Simulation summary

Compound & Symmetry & System & Theory & Remark & Result \\
\hline
reaction Al(iPr-amd)Cl2* → Al(iPr-amd)Cl* + Cl* on Al-terminated NiAl(100) & - & iPr-amd: N,N'-diisopropylacetamidinate & RPBE//rev-vdW-DF2 & this method puts whole depositions too far uphill & ΔE_rxn (species adsorbed separately) -0.55 eV \\
clean NiSi(010) (Pnma setting, b the shortest axis) & - & F atom (in F4Ta; bonded to Ta, and to Si of the surface) of reacted TaF5 (split into F4Ta (on Si) and F (on Si)), at a coverage of 0.89/nm² & r2SCAN+rVV10 & the thin slab distorts; the surface is metastable, as it has a lower form; other products may be lower & d(F–Ta) 2.16 Å; F–Si bond length to the surface 1.74 Å; z − z(top heavy atom of the adsorbate-free surface) 1.6 Å \\
decomposition of adsorbed CH3OH to adsorbed CH3 and adsorbed OH on Mo(110) with 5.3 preadsorbed Cl atoms per nm² & - & in-plane cell area 1.12 nm² & harmonic transition-state theory on optB88-vdW//rev-vdW-DF2 & the same calculation in rev-vdW-DF2 missed its lab check on clean surfaces' barriers; a structure isn't fully relaxed; a lower path, on which other bonds change too, may exist & lg(k_fwd/s⁻¹) at 200 °C 1.7; lg(k_fwd/s⁻¹) at 300 °C 3.8; lg(k_fwd/s⁻¹) at 400 °C 5.4; log10 of the reactive sticking probability at 300 °C, assuming no blocking by the layer -6.9 \\
ZnTe & - & Er incorporated on the Zn sublattice & DD-RSH-CAM & - & shortest Er–Te bond length, q = -1 2.85 Å; off-center displacement of Er (charge state -1) 0.34 Å \\
monoclinic ZrO2 & P21/c & Ge on Zr's site next to Nb on Zr's site, charge -2, spin 1/2, about C1 symmetry, nucleus: O with 1 Ge at 2.02 Å, 1 Zr at 2.05 Å and 1 Nb at 2.06 Å, 2.06 Å from the atom with the most spin & HSE & - & ¹⁷O isotropic hyperfine coupling constant 3.68 MHz; anisotropic ¹⁷O hyperfine coupling constant b (A∥ = a + 2b) -3.91 MHz; ¹⁷O NQCC 2.36 MHz; quadrupole asymmetry parameter 0.29; ∫(ρ↑ − ρ↓) dV over the atom's Voronoi cell 0.035 electrons; p-orbital spin population in the atom's PAW sphere 0.006 electrons \\
amorphous oxide with a metal composition of In:Ga:Zn = 3:2:1 & - & In atom (bonded to 6 O at 2.11 to 2.39 Å), quenched, defect-free, sample ID 4 & LAK on r2SCAN geometries & such values missed their lab check, which had only other elements; a learned potential made the glass & quadrupole coupling constant C_Q of ¹¹⁵In 242 MHz \\
low-cristobalite SiO2 (101) facet terminated by single silanols at 4.9/nm² & - & B atom (in BCl; bonded to Cl, and to 2 O of the surface) of the adsorbed product of the step O-H* + O-BCl2* → (O)2BCl* + HCl (earlier: BCl3 binds at O-H and loses Cl as HCl), at a coverage of 0.61/nm² & r2SCAN+rVV10 & the product may have lower forms & d(B–Cl) 1.79 Å; B–O bond length to the surface 1.36 Å; z − z(top heavy atom of the adsorbate-free surface) 0.3 Å \\
gaseous LaCl3(thf) & - & name: trichloro(tetrahydrofuran)lanthanum & r2SCAN-D4//ωB97X-D3(BJ) & not checked against measurements; an electronic state is unsure & vertical ionisation energy (VIE) 9.61 eV \\
monoclinic HfO2 & P21/c & Ni at an interstitial site, spin-polarized, total moment 1 μB at charge state -1 and 0 μB at charge state -2 & HSE & one charge is never the lowest (negative U); a lower electronic state was found; the host also self-traps holes; such energies were too low in their lab check & classical (Franck-Condon) emission energy for radiative hole capture at charge -2 3.34 eV \\
splitting of the Si–Si linkage of SiH3-SiH3 (a cluster representing silicon) by NH3 dissolved in water & - & 1 M etchant, +3 explicit H2O, direct reaction, no adduct formed & ωB97M-V/SMD//B3LYP-D4 & this method missed its lab check; rough, as its top isn't a saddle & log10 of the per-bond transition state theory rate in s⁻¹ at 25 °C in 1 M etchant -11.5; Eyring log(k2/M⁻¹ s⁻¹) per bond at 25 °C and infinite dilution -11.5 \\
GaAs & - & Ga on the As site paired with N incorporated on the As sublattice, charge -1, Cs symmetry, local vibrational mode: the highest of 3 & r²SCAN & a nearby empty level may soften the modes too much; the cell may be too small & harmonic frequency ω 480 cm⁻¹; harmonic wavenumber for a supercell of 64 lattice sites with single-k-point sampling 486 cm⁻¹; harmonic frequency ω with nitrogen-15 substituted for the defect's nitrogen-14 atom 464 cm⁻¹ \\
4H-SiC & P63mc & N on C's site next to O on C's site, on the hexagonal site of C and the hexagonal site of C, net spin 1 μB at charge +2 and 0 μB at charge +1, in a metastable form at charge +1 & HISS & the pair isn't bound at some charges; other motions may carry the capture; such barriers missed their lab check, and real ones can be far lower & Marcus barrier for conduction-band electron capture by the +2 charge state 0.07 eV \\
Y2O3 (amorphous) & - & reaction Y-O + NH3 → Y-NH2 + H-O of one molecule with one Y-O bond, for a single typical 2.21 Å bond, target Y 6-fold coordinated by O, leaving O 4-fold by Y at 94°, 106° and 132° to the bond & r2SCAN+rVV10 & a learned potential made the glass; other bonds change too; the attacked bond doesn't fully break; includes a lasting rearrangement of the glass & ΔZPE of reaction (vs. free molecule + bare glass) 0.12 eV \\
α-Al2O3 & R-3c & interstitial Al, net spin 1 μB at charge 0 and 0 μB at charge -1, in a metastable form at charge 0 & DD-r2SCAN & from an extrapolated curve; such barriers missed their lab check, and real ones can be far lower & classical barrier for electron capture at charge state 0 (configuration-coordinate diagram) 0.00 eV \\
Hf2Si2O5N2 (amorphous) & - & reaction Hf-O + HCl → Hf-Cl + H-O of one molecule with one Hf-O bond, at one 2.02 Å bond picked for a low transition state, with the attacked Hf bonded to 3 O and 2 N, and the leaving O to 1 Si and 1 Hf at an angle of 104° to the bond & r2SCAN on r2SCAN+rVV10 geometries & barely checked against measurements; a learned potential made the glass; probably about 0.2 eV too low, to judge by coupled cluster on molecules; the search is unsure in glasses with a metal; the attacked bond doesn't fully break & TS energy (relative to the isolated molecule and bare glass) 0.58 eV; barrier height from the molecule's lowest-energy configuration adjacent to the bond 0.08 eV \\
polar Pca2₁ phase of ZrO2 with 6.25 cat.% Sn & - & (001) film, -2% biaxial strain, one Zr30Sn2O64 SQS & LDA & not checked against measurements & lattice parameter a 5.112 Å; b-axis lattice constant 4.914 Å; cell length c 5.104 Å \\
a single Al adatom at a close-packed step of V(110) & - & - & RPBE & the same calculation in r2SCAN+rVV10 missed its lab check on barriers; the program warned about an electronic state & activation energy for adatom hopping on the upper terrace 0.118 eV; Ehrlich–Schwoebel barrier for hopping (step-descent saddle energy minus terrace saddle energy) 0.867 eV; Ehrlich-Schwoebel (ES) barrier, exchange mechanism, as descent saddle minus terrace saddle 0.033 eV \\
zircon (ZrSiO4) & - & Br at an interstitial site, in the energetically most favorable arrangement on its migration route & r²SCAN & a rival form or path lies close; not checked against measurements & lowest principal value of the defect elastic dipole, q = +1, Fermi energy at the valence-band maximum (expansion positive) 9.3 eV; middle eigenvalue of the elastic dipole tensor, charge state +1, EF at the valence band maximum (positive for lattice expansion) 25.2 eV; highest principal component of the elastic dipole tensor, P_max (charge state +1, Fermi level at the valence band maximum, positive for expansion of the host) 27.2 eV \\
Co2Si & Pnma & randomly placed Si atoms on Co sites, 6.2 per 100 lattice sites, or 9% of the Co sites, begun with parallel moments & GGA-PBEsol & - & volumetric mass density 7.43 g/cm3; volumetric strain with respect to the ideal crystal with an equal number of sites (error bar of at least 0.5 percentage points) 2.2 % \\
AlN & - & Sc incorporated on the Al sublattice paired with a vacant N site, lowest-energy configuration for each charge state & HSE & not checked against measurements & change in defect formation energy at -1.5% volumetric strain under hydrostatic deformation, charge state +1, Fermi level at the VBM 86 meV; change in defect formation energy at +1.5% volumetric strain under hydrostatic deformation, charge state +1, Fermi level at the VBM -92 meV; E_form(ε_biax = -2%) − E_form(ε_biax = 0), (001) plane, q = +1, EF = EV 83 meV; E_form(ε_biax = +2%) − E_form(ε_biax = 0), (001) plane, q = +1, EF = EV -146 meV; change in defect formation energy at -1% strain under uniaxial stress along [100] for charge state +1, most favorable orientation, Fermi level at the VBM -10 meV; change in defect formation energy at +1% strain under uniaxial stress along [100] for charge state +1, most favorable orientation, Fermi level at the VBM -31 meV \\
bare wurtzite ZnO(10-10) & - & etch step CF3I(g) → CF3 (on 1 O) + I (on 2 Zn) (CF3I breaking its C-I bond), 1.34 nm² cell & r2SCAN+rVV10 & charges from the smooth valence density & total Bader charge Q of the gas-derived atoms in the TS structure -0.12 e; q_Bader summed over the atoms from the gas (adsorbed product state) 0.10 e \\
gas-phase Rh(hfac)(CO)2 + SiH2Cl2 oxidative addition yielding Rh(SiH2Cl)(hfac)Cl(CO)2 & - & hfac: hexafluoroacetylacetonate & ωB97M-V//ωB97X-D3(BJ) & this method missed its lab check on transition metals' reaction enthalpies; a species has a lower, rearranged form & ΔH_rxn at 298 K 45.6 kJ/mol; reaction Gibbs energy ΔrG at 100 °C and 1 bar 110.8 kJ/mol; reaction Gibbs energy ΔrG at 200 °C and 1 bar 129.0 kJ/mol; reaction Gibbs energy ΔrG at 300 °C and 1 bar 147.2 kJ/mol; reaction Gibbs energy ΔrG at 400 °C and 1 bar 165.3 kJ/mol \\
interstitial H atom in the vicinity of the a-La2O3/a-SiO2 interface & - & inside the amorphous La2O3 film, 1.6 Å off interface 2, +1 state bonded to 1 lanthanum and 1 oxygen, -1 state bonded to 4 lanthanum & HISS & one site in one model; includes a wider rearrangement of the stack; not converged with the cell's size; its depth differs with its charge; the same calculation in HSE06 missed its lab check & (+1/-1) charge transition level above the VBM of amorphous La2O3 3.72 eV \\
a free-standing (101) film of 6 cation layers cut from tetragonal (P42/nmc) ZrO2 & - & indexed on a 3.6 × 3.6 × 5.2 Å cell, bare, doped with 1 Ti for Zr per 45 Å² cell, dopants in the second cation layer & r2SCAN+rVV10 & not checked against measurements & average bond-vector change from doping in cation layer 1, counting from the doped side 0.22 Å; average bond-vector change from doping in cation layer 2, counting from the doped side 0.17 Å; average bond-vector change from doping in cation layer 3, counting from the doped side 0.08 Å; average bond-vector change from doping in cation layer 4, counting from the doped side 0.02 Å; average bond-vector change from doping in cation layer 5, counting from the doped side 0.01 Å; average bond-vector change from doping in cation layer 6, counting from the doped side 0.01 Å \\